First-principles data

Calculations on K₂AlF₅ (P4/mmm) with r2SCAN0 yield an energy of formation of -3.61 eV per atom.